First-principles data

SiC (space group F-43m), interstitial Na at the Si core of the Lomer edge dislocation, Burgers vector 1/2⟨110⟩, line along ⟨110⟩, glide plane (001), core structure: 5/7 ring, one defect per 12.3 Å of line; r²SCAN (remark: this method missed its lab check in Si; the crystal between the cell's cores is strongly sheared); segregation energy to the dislocation with EF at VBM + 0.34 eV, sign chosen so that positive means attraction 5.06 eV; segregation energy to the dislocation with EF at VBM + 1.66 eV, sign chosen so that positive means attraction 5.06 eV
GaAs (space group F-43m), interstitial F at the As core of the 90° Shockley partial, Burgers vector 1/6⟨112⟩, line along ⟨110⟩, glide plane (111), core structure: glide set, with the double-period reconstruction, one defect per 16.0 Å of line; r²SCAN (remark: this method missed its lab check in Si; includes the potential of a charged line, which depends on the cell); segregation energy to the dislocation with EF at VBM + 0.2 eV, sign chosen so that positive means attraction 0.97 eV; segregation energy to the dislocation with EF at VBM + 0.82 eV, sign chosen so that positive means attraction 0.97 eV
indium phosphide InP (space group F-43m, cubic), H_i at the 30° In-core Shockley partial, Burgers vector 1/6⟨112⟩, line along ⟨110⟩, glide plane (111), core structure: glide set, with its core atoms paired along the line, one defect per 16.7 Å of line; HSE06 on r2SCAN geometries (remark: the same calculation in r2SCAN missed its lab check in Si; includes the potential of a charged line, which depends on the cell); segregation energy to the dislocation with EF at VBM + 0.83 eV, sign chosen so that positive means attraction 1.23 eV; segregation energy to the dislocation with EF at VBM + 1.33 eV, sign chosen so that positive means attraction 1.23 eV